an isolated Pt adatom on strained Ir(111) (in-plane εxx = εyy = −3%) was studied in r2SCAN+rVV10 (remark: not checked against measurements), where its lowest-barrier direction's hop activation energy equals 0.286 eV.